Simulation summary

| Crystal | Space group | Method | Remark | Calculated bandgap energy [eV] | measured |
|---|---|---|---|---|---|
| tetragonal LiZn2AlSe4 | #121 | HSE06 | - | 3.1 | - |
| orthorhombic Cs2PbTe2 | #72 | HSE06 | - | 2.1 | - |
| monoclinic KAlTe2 | #15 | HSE06+D3 | - | 2.9 | - |
| tetragonal Hg4CdTe4Se | #82 | HSE06 | without spin-orbit coupling | 0.2 | - |
| tetragonal Na2HgSiTe4 | #121 | an optimally tuned hybrid with spin-orbit coupling | - | 1.0 | - |
| cubic HgSc16Ge7Se32 | #215 | HSEsol | - | 0.9 | - |
| monoclinic Ga3BN4 | #8 | an optimally tuned hybrid with spin-orbit coupling | - | 4.0 | - |
| rhombohedral GeAs2Se4 | #166 | HSE06 | - | 0.6 | - |
| rhombohedral HfNCl | #166 | r2SCAN+D4 | - | 2.5 | band gap = 3.5 eV (β, indirect, approximate) |
| triclinic Rb2BaCl6 | #2 | HSE06 | - | 3.9 | - |
| monoclinic Sr3Zn3Ga | #12 | r2SCAN | - | 0.0 | - |
| orthorhombic NaLiSe | #62 | r2SCAN+rVV10 | - | 3.3 | - |
| Sr2PoO | P4/nmm | G0W0 with spin-orbit coupling | - | 2.8 | - |
| monoclinic Hf2TiO6 | #14 | DD-r2SCANH with spin-orbit coupling | - | 5.4 | - |
| hexagonal Mg4Pt2GaSi | #187 | r2SCAN+rVV10 | - | 0.0 | - |
| CsCuO | Cmcm | an optimally tuned hybrid with spin-orbit coupling | - | 3.0 | - |
| A15 V3Ir | - | r2SCAN+rVV10 | - | 0.0 | band gap = 0 eV (A15, a metal, no gap) |
| rhombohedral Li5Ca2Zn12 | #166 | r2SCAN+rVV10 | - | 0.0 | - |
| monoclinic Cu2CdSnTeSe3 | #8 | HSE06 | - | 0.6 | - |
| monoclinic Ca2GaGeN | #11 | HSE06 | - | 0.4 | - |
| monoclinic Sn3WO6 | #15 | HSEsol | - | 2.7 | - |
| triclinic HgCd7Zn8Se8S8 | #1 | G0W0 with spin-orbit coupling | - | 1.7 | - |
| trigonal BiCo2O6 | #162 | HSE06 | - | 0.0 | - |
| B4 ZnO | - | DD-r2SCANH with spin-orbit coupling | - | 3.2 | band gap = 3.37 eV (wurtzite) |